Formula & Case & Method & Remark & Decades of uptake selectivity, Ru(0001) over hydroxylated SiC, at 150 °C & Decades of uptake selectivity, Ru(0001) over hydroxylated SiC, at 250 °C & Decades of uptake selectivity, Ru(0001) over hydroxylated SiC, at 350 °C \\
\hline
bare Ru(0001) versus 4H-SiC(0001), with one OH on each top Si atom & initial uptake of bis(ethylcyclopentadienyl)ruthenium after the inhibitor aniline (100 Pa; a layer with a one-molecule gap in each cell wherever it stays), precursor at 10 Pa & transition-state theory on optB88-vdW//r2SCAN+rVV10 (no better than guessing on published processes) & r2SCAN+rVV10 missed its lab check on sticking probabilities; first steps on ideal surfaces, not a film's selectivity; this approach missed its lab check on selectivity; uptake on Ru(0001) may be too high; uptake on hydroxylated SiC may be too high & 26.8 & 22.9 & 20.2 \\